DFT results

AM05 gives WMgSe₄ in P2/c, no. 13 an average DOS within approximately ±0.4 eV of the Fermi level of 0.297 states/eV per atom.